First-principles data

According to r²SCAN+rVV10, a surface Co atom (bonded to 9 Co, and to 2 C of the adsorbate; 0.2 Å above the adsorbate-free surface's top heavy atom) beside the adsorbed product of the step ZnEt2 → ZnEt* + Et* on adsorbate-free Co(0001) (coverage 1.19 per nm²) (remark: the product may have lower forms) has a minimum Co–Co bond length of 2.48 angstrom, a Co-Co bond length (max) of 2.51 angstrom, a closest Co–C contact distance to the adsorbate of 2.17 angstrom and a d_max(Co–C) to the adsorbate of 2.36 angstrom.
According to r²SCAN with semicore states, an In atom (bonded to 6 O at 2.16 to 2.34 Å) in amorphous mixed oxide of indium, gallium and zinc in the atomic proportions 3:1:1 (defect-free, quenched sample 6) (remark: such values missed their lab check, which had only other elements; a learned potential made the glass; the sign means little, as η is near 1) has a ¹¹⁵In quadrupolar coupling constant C_Q of 108 MHz.
According to DD-PBE0 on HSE06 geometries, F on C's site next to vanadium (V, which isn't a vacancy) on Si's site in 4H-SiC (P63mc) (4H polytype, charge +3, spin 1/2, on the quasi-cubic site of C and the quasi-cubic site of Si, about C1 symmetry, nucleus: V with 4 C at 1.89 to 2.18 Å and 3 Si at 2.56 to 2.62 Å, part of the defect and with the most spin) has a net spin within the atom's Voronoi cell of 0.932 electrons.
According to r²SCAN ΔSCF on r²SCAN+rVV10 geometries, an N atom (bonded to 2 C and Ta, and to Ta of the surface; N-C 1.47 Å, N-Ta 2.49 Å, N-surface Ta 2.23 Å) of intact adsorbed Ta(NMe2)5 on TaN(100) (cubic, clean, distorted) (coverage 0.65 per nm²) (remark: not checked against measurements; the thin slab distorts; the surface is metastable, as it has a lower form; partly dissociated, with a bond stretched by over 18%; the slab is probably too thin, so it may be 0.4 eV off) has a core-level N 1s binding-energy shift (relative to N bonded to 2 C and Ta in gaseous Ta(NMe2)5, a mean over 5 such atoms, after adding the adsorbate-free surface's work function) of -0.72 eV, an initial-state part of the N 1s shift (relative to N bonded to 2 C and Ta in gaseous Ta(NMe2)5, a mean over 5 such atoms, after adding the adsorbate-free surface's work function) of 1.03 eV and a final-state (screening) part of the N 1s shift (relative to N bonded to 2 C and Ta in gaseous Ta(NMe2)5, a mean over 5 such atoms, after adding the adsorbate-free surface's work function) of -1.75 eV.
At the harmonic transition-state theory on optB88-vdW//rev-vdW-DF2 level, the dissociation of adsorbed SiH3N(CH3)2 into adsorbed N(CH3)2 and SiH3 on Si-terminated Mo3Si(110) with 8.9 preadsorbed Cl atoms per nm² (1.35 nm² cell) (remark: the same calculation in rev-vdW-DF2 missed its lab check on clean surfaces' barriers; the surface itself rearranges; the layer rearranges into a higher form than its reference, and a lower one may exist; may be too fast, as any rise to the separated fragments isn't counted) shows a log10(kf/s⁻¹) at 200 °C of -23.8, a log10(kf/s⁻¹) at 300 °C of -17.9, a log10(kf/s⁻¹) at 400 °C of -13.8 and a log10 of the reactive sticking probability at 300 °C, assuming no blocking by the layer of -29.8.
At the CCSD(T)//ωB97X-D3(BJ) level, the gas-phase ligand exchange MoO2Br2 + CH3C(O)OH → MoO2(CH3C(O)O)Br + HBr (remark: the same calculation in ωB97M-V missed its lab check on transition metals' reaction enthalpies) shows a ΔH of reaction at 298 K of 9.3 kJ/mol.
At the r²SCAN+rVV10 level, ferroelectric t-PbZr0.5Ti0.5O3(001) (P4mm) between (001)-oriented silver plates with no voltage across them (16 cation planes thick, ending in (Zr,Ti)O2 below and PbO above, ordered alloy, fcc Ag strained to fit the film, single domain, polarized toward the top interface, planes counted from the interface that the polarization points away from) (remark: not checked against measurements) shows a polar cation–anion off-centring along the film normal in cation layer 1 of 0.38 angstrom, a polar cation–anion off-centring along the film normal in cation layer 2 of 0.40 angstrom, a polar cation–anion off-centring along the film normal in cation layer 3 of 0.34 angstrom, a polar cation–anion off-centring along the film normal in cation layer 4 of 0.45 angstrom, a polar cation–anion off-centring along the film normal in cation layer 5 of 0.34 angstrom and a polar cation–anion off-centring along the film normal in cation layer 6 of 0.45 angstrom.
According to RPBE ΔSCF on r²SCAN+rVV10 geometries, a surface Ru atom (bonded to 3 H and 9 Ru, and to C of the adsorbate; 0.4 Å above the adsorbate-free surface's top heavy atom) beside intact adsorbed CF2 on Ru(0001) surface with a monolayer of hydrogen adsorbed at fcc hollow sites (coverage 0.99 per nm²) (remark: its lab check passed, but had no case like this; at best metastable, as a reacted form is lower; a bond of the surface opens) has a Ru 3d5/2 core-level binding energy relative to EF (calibrated against one experimental peak) of 280.09 eV and a Ru 3d5/2 BE shift from the substrate signal of 0.10 eV.
At the HSE06 on r²SCAN geometries level, an In atom (bonded to 5 O and 1 H; to 5 O without the defect; 2.02 Å from the defect) at interstitial H (charge -1; as H on metal; nearest metals In at 1.8 Å, In at 2.0 Å, Ga at 3.1 Å, Ga at 3.5 Å and Ga at 3.7 Å) in In-Ga-O in the amorphous phase (In:Ga at. ratio 1:1) (remark: such values missed their lab check, which had only other elements; a learned potential made the glass; usually not the lowest form at this charge) shows a ¹¹⁵In quadrupolar coupling constant C_Q of 236 MHz.
At the rev-vdW-DF2 level, the band of the antisymmetric Hf-O stretch of O bonded to three Hf (mixed with the skeletal bend at Hf bonded to seven O; antisymmetric Hf-O stretch of O bonded to two Hf; one mode per cell) at the reacting site before the step (O)2HfCl2* + H2O → (O)2HfCl(OH)* + HCl (earlier: HfCl4 binds at O-H and loses Cl as HCl, then the grafted group loses Cl as HCl to another O-H) on hydroxylated monoclinic HfO2(-111), with 2.3 terminal OH and 2.3 bridging OH per nm² (1.3 nm² cell) (remark: such values missed their lab check in r2SCAN+rVV10; less sure, as it couples to atoms that were held) shows a harmonic frequency of 605 cm-1.
According to PBEsol on r²SCAN+rVV10 geometries, a free-standing (101) slab of tetragonal (P42/nmc) Hf0.5Zr0.5O2 with 6 cation layers (indexed on a 3.6 × 3.6 × 5.2 Å cell, Hf and Zr in alternate planes, bare, doped with 1 N for O and 1 F for O per 45 Å² cell, dopants in the outermost cation layer) (remark: the same calculation in r2SCAN+rVV10 missed its lab check; the doped film is only metastable; the doped film is only metastable with the dopants in the middle) has an energy change on dopant segregation from the middle of the slab (negative if energetically preferred) of -0.873 eV per N.
According to r²SCAN ΔSCF, a Zn atom (with a share of the trapped electrons; neighbours O at 2.00, 2.05 and 2.08 Å; nearest metal Ga at 2.42 Å; 2.46 Å from the defect) at interstitial H (charge -1; as a hydroxyl; nearest metals Zn at 2.5 Å, In at 2.6 Å, In at 2.7 Å, In at 2.7 Å and In at 2.7 Å) in amorphous InGaZnO4 quenched at 3 K/ps (remark: not checked against measurements; a learned potential made the glass; metals trap two of the electrons, and in HSE06 such forms are almost never as stable as charge +1; includes a lasting rearrangement of the glass; without the cell's charged background, about 0.2 eV higher per unit of positive charge) has a core-electron binding energy shift ΔCEBE of Zn 2p from the Zn mean in the defect-free film of -0.20 eV.
According to harmonic transition-state theory on RPBE//rev-vdW-DF2, the reaction Ni(EtCp)2* → Ni(cyclo[C(CHCH3)CHCHCHCH])(EtCp)* + H* on Al/Ni-terminated NiAl(110) precovered with 2.4 (EtCp) per nm² (1.64 nm² cell) (remark: the barrier may be too high, as the path starts above the reactants' lowest state; the layer rearranges into a higher form than its reference, and a lower one may exist; the search may have missed a lower arrangement of the layer; may be too fast, as any rise to the separated fragments isn't counted; the reactant is unbound in this method, so this means little) has a log10(kf/s⁻¹) at 200 °C of -15.2, a log10(kf/s⁻¹) at 300 °C of -10.4 and a log10(kf/s⁻¹) at 400 °C of -7.0.
According to r2SCAN meta-GGA, a free-standing 1.01 nm diameter [110] nanowire of ScAl (Pm-3m, cubic) (20 atoms per repeat, as Al10Sc10, 300 K, current along the wire) (remark: not checked against measurements; magnetic here, unlike the bulk, perhaps spuriously) has a Sharvin conductance at a Fermi-level offset of -0.2 eV of 2.61 G₀, a Sharvin conductance at a Fermi-level offset of -0.1 eV of 1.56 G₀, a Sharvin conductance at a Fermi-level offset of +0.1 eV of 1.62 G₀ and a Sharvin conductance at a Fermi-level offset of +0.2 eV of 2.81 G₀.
At the harmonic transition-state theory on r²SCAN+rVV10//rev-vdW-DF2 level, the reaction Al(CH3CH(CH2)CH3)3* + CuCl* → Al(CH3CH(CH2)CH3)3Cl* + Cu* on Al/Cu-terminated η2-CuAl(001) (axes b < c < a) (remark: the same calculation in rev-vdW-DF2 missed its lab check on barriers; a pose with a barely broken bond is lower; only an estimate, as no saddle converged) shows a log10 of the forward rate constant in s⁻¹ at 200 °C, per site at unit coverages of -5.2, a log10 of the forward rate constant in s⁻¹ at 300 °C, per site at unit coverages of -2.2 and a log10 of the forward rate constant in s⁻¹ at 400 °C, per site at unit coverages of 0.0.
According to r2SCAN meta-GGA, a Zn_Ga-S_N pair in α-GaN (charge 0) (remark: such values missed their lab check) has an initial-state chemical shift of the nitrogen 1s binding energy for one atom 2.4 Å from the centre of the defect, referenced to the perfect lattice of -0.46 eV and an initial-state EB(defective) − EB(pristine) for N 1s, averaged over 2 atoms 2.5 Å from the defect center of -0.44 eV.
According to transition-state theory on RPBE with r²SCAN+rVV10's prefactor, one adsorbed Cu atom at an A-type step (square microfacet) of Cu(111) with an alternating Cu–Sn step edge (remark: the same calculation in r2SCAN+rVV10 missed its lab check on barriers; the adatom is metastable, as it's lower once it enters or rearranges the surface; the added element's arrangement is assumed; the prefactor is assumed, and may be tenfold off) has a rate constant k(25 °C) per path for descent of the step by the exchange mechanism of 1.6e+09 s⁻¹, a rate constant k(100 °C) per path for descent of the step by the exchange mechanism of 7.3e+09 s⁻¹, a rate constant k(250 °C) per path for descent of the step by the exchange mechanism of 4.2e+10 s⁻¹ and a rate constant k(400 °C) per path for descent of the step by the exchange mechanism of 1.1e+11 s⁻¹.
At the HSE06-D3(BJ)//r²SCAN+rVV10 with a ωB97M-V cluster correction level, the etch step (*N)2(*NH)Sn(NH2) + HCl(g) → (*N)2(*NH)SnCl + NH3(g) (HCl replacing NH2; Sn in place of the reacting Si atom) on NH2/NH-terminated β-Si3N4(0001) (6.0 NH2/nm², 6.0 NH/nm²) (1.50 nm² cell) (remark: r2SCAN+rVV10 missed its lab check on barriers; a higher saddle may lie on the way; the saddle covers only a later part of the step; the saddle covers only part of the step) shows a reverse activation barrier with respect to the adsorbed final state of 0.28 eV.
At the HSE06 hybrid DFT level, Ca on Al's site next to Y on Al's site in alpha-Al2O3 (R-3c) (charge 0, spin 1/2, about C1 symmetry, nucleus: Al with 6 O at 1.84 to 1.98 Å, 1.98 Å from the atom with the most spin) (remark: the isotropic part lacks core polarization) shows a smallest-magnitude principal value of the ²⁷Al hyperfine tensor of -9.35 MHz, an intermediate-magnitude principal component of A(²⁷Al) of -14.5 MHz and a largest-magnitude principal component of A(²⁷Al) of -14.7 MHz.
According to TASK on r²SCAN geometries, orthorhombic Pmc2₁ MgZnO2 with Zr at 1.3×10²¹ cm⁻³ on 6.25% of Mg sites (ordered alloy, periodic array of neutral dopants, at the undoped r2SCAN lattice, no spin-orbit coupling) (remark: the same calculation in HSE06 missed its lab check) has a calculated Eg(charged) − Eg(neutral) for the undoped host with as many extra electrons in jellium of -0.182 eV, an increase in the absorption threshold energy on adding the same number of electrons to the undoped host in jellium of 1.354 eV, an optical effective mass of the undoped host with the same number of electrons added in a jellium background of 0.593 m_e and a Drude plasma frequency of the pristine host with the same electron concentration and a uniform compensating background of 2.48 eV.
At the B3LYP-D4/C-PCM level, the second TS in the F⁻ cleavage of the Si-N bond of Si(NH2)2(OH)-NHSiH3 in water (cluster model of Si₃N₄) (no further explicit waters, etchant at 1 mol/L, associative path; at this point: Si-N breaks and H transfer) shows a Si–N distance to the leaving group of 2.633 angstrom and an imag. freq. (abs. value) of 184 cm-1.
According to harmonic transition-state theory on rev-vdW-DF2, the reaction Sc(Me-amd)3* → Sc(CH3NC(CH3)NCH2)(Me-amd)2* + H* on Al/Sc-terminated Al3Sc(111) precovered with 3.4 C2H5 per nm² (2.03 nm² cell, Me-amd: N,N'-dimethylacetamidinate) (remark: this method missed its lab check on clean surfaces' barriers; may be too fast, as any rise to the separated fragments isn't counted) has a log10(kf/s⁻¹) at 200 °C of 3.6, a log10(kf/s⁻¹) at 300 °C of 5.2, a log10(kf/s⁻¹) at 400 °C of 6.4 and a log10 of the reactive sticking probability at 300 °C, assuming no blocking by the layer of -6.4.
At the PBEsol ΔSCF on r²SCAN+rVV10 geometries level, a C atom (bonded to H, N and 2 C; one of 2 alike) of intact adsorbed SiH3(NiPr2) on adsorbate-free W(110) (coverage 0.88 per nm²) (remark: its lab check passed, but had no case like this; partly dissociated, with a bond stretched by over 18%; at best metastable, as a reacted form is lower; the hole is probably overscreened in this small cell; a charge-transfer final state, so the main line may lie higher) shows a C 1s core-level binding energy relative to EF (calibrated against one experimental peak) of 285.80 eV.
According to BEEF-vdW on rev-vdW-DF2 geometries, an ordered monolayer of the carboxylic acid C12H25NO2 (R-COOH → RCOO* + H*, R = 11-aminoundecyl, H* on a surface anion) on pristine AlN(10-10) (3.24 molecules per nm², 1 per cell) (remark: this kind of calculation missed its lab check; such changes were mostly too negative) has a ΔΦ (vacuum level shift, no band bending) of -2.12 eV.